DFT results

[OFR2] NiZr2Si3 in #69: D(E) averaged from about 0.4 eV below to about 0.4 eV above E_F = 0.281 states/eV per atom
[DFT-HSE06] TaHf3Sc4N8 in #166, molybdenum substitutional on hafnium, 1 of 6 replaced: D(E) averaged from about 0.4 eV below to about 0.4 eV above E_F = 0.207 states/eV per atom
[MS-B86bl] Ru6GeSi5 in #47: D(E) averaged from about 0.4 eV below to about 0.4 eV above E_F = 0.152 states/eV per atom
[LAK] Rh4LaMg in #216: D(E) averaged from about 0.4 eV below to about 0.4 eV above E_F = 0.885 states/eV per atom
[rMS-RPBEl] In4AgNi in #123, neutral nickel-on-indium antisite defect, calculated in a cell of 24 atoms: D(E) averaged from about 0.4 eV below to about 0.4 eV above E_F = 0.477 states/eV per atom
[OFR2] ScRhCu2 in P4/mmm, neutral Rh vacancy, 32-atom cell: D(E) averaged from about 0.4 eV below to about 0.4 eV above E_F = 0.348 states/eV per atom
[DFT-HSE06] CaPdAlSi2 in I-4m2: D(E) averaged from about 0.4 eV below to about 0.4 eV above E_F = 0.174 states/eV per atom
[DFT-PBEsol] Pt12CrMg3 in #123, palladium substitutional on platinum (site 3 of 5), 1 of 24 replaced: D(E) averaged from about 0.4 eV below to about 0.4 eV above E_F = 0.826 states/eV per atom, spin polarisation of the electronic states near the Fermi level = 15.77 %, net spin magnetization integrated over the cell = 3.644 μ_B, largest local magnetic moment (spin contribution) = 2.202 μ_B
[BEEF-vdW] YZnGa5 in P4/mmm, neutral Ga vacancy (11-fold site), 28-atom cell: D(E) averaged from about 0.4 eV below to about 0.4 eV above E_F = 0.363 states/eV per atom
[HISS] Ga3Cu8Ca3 in #2, yttrium substitutional on calcium (15-fold site), 1 of 6 replaced: D(E) averaged from about 0.4 eV below to about 0.4 eV above E_F = 0.326 states/eV per atom
[DFT-r2SCAN] MoBe12 in #139, neutral molybdenum-on-beryllium antisite defect (12-fold site), calculated in a cell of 52 atoms: D(E) averaged from about 0.4 eV below to about 0.4 eV above E_F = 0.205 states/eV per atom
[optPBE-vdW] WMo3CrC5 in Amm2: D(E) averaged from about 0.4 eV below to about 0.4 eV above E_F = 0.253 states/eV per atom
[r2SCAN+D3(BJ)+SOC] La4Ca2As3N2 in #139, neutral lanthanum vacancy, calculated in a cell of 33 atoms: D(E) averaged from about 0.4 eV below to about 0.4 eV above E_F = 0.065 states/eV per atom
[SCAN+rVV10] CrCoPt2 in P4/mmm: D(E) averaged from about 0.4 eV below to about 0.4 eV above E_F = 1.010 states/eV per atom, spin polarisation of the electronic states near the Fermi level = -4.70 %, largest local magnetic moment (spin contribution) = 2.977 μ_B
[HSEsol] Ru5Mo in #187, tungsten substitutional on molybdenum, x_W = 25%: D(E) averaged from about 0.4 eV below to about 0.4 eV above E_F = 0.684 states/eV per atom
[DFT-PBEsol] SnCo2Mn in #225: D(E) averaged from about 0.4 eV below to about 0.4 eV above E_F = 0.450 states/eV per atom, largest local magnetic moment (spin contribution) = 3.146 μ_B; vs observed: ordered moment = 3.6 μB (L2_1, for Mn)
[DFT-r2SCAN] Nb2Ba3LiO9 in #164, neutral oxygen vacancy (next to 2 Nb), calculated in a cell of 45 atoms: D(E) averaged from about 0.4 eV below to about 0.4 eV above E_F = 0.486 states/eV per atom
[DFT-PBEsol] Co7Hf4Ge6 in #229: D(E) averaged from about 0.4 eV below to about 0.4 eV above E_F = 0.512 states/eV per atom
[DFT-HSE06] TlMg2 in #157, neutral thallium vacancy (site 2 of 2), calculated in a cell of 54 atoms: D(E) averaged from about 0.4 eV below to about 0.4 eV above E_F = 0.306 states/eV per atom
[PBEsol+U] PuO2 in #225, neutral oxygen vacancy, calculated in a cell of 24 atoms (remark: doubtful): D(E) averaged from about 0.4 eV below to about 0.4 eV above E_F = 0.482 states/eV per atom, spin polarisation of the electronic states near the Fermi level = 100 %
[mBEEF] ZnAlTa10 in #12: D(E) averaged from about 0.4 eV below to about 0.4 eV above E_F = 0.943 states/eV per atom
[DFT-r2SCAN] TiGeSe4 in #88: D(E) averaged from about 0.4 eV below to about 0.4 eV above E_F = 0.301 states/eV per atom
[DFT-r2SCAN] Cu4RhSc in #216: D(E) averaged from about 0.4 eV below to about 0.4 eV above E_F = 0.595 states/eV per atom
[rev-vdW-DF2] ZnRhHf4 in #123, titanium substitutional on hafnium (13-fold site), 1 of 16 replaced: D(E) averaged from about 0.4 eV below to about 0.4 eV above E_F = 0.652 states/eV per atom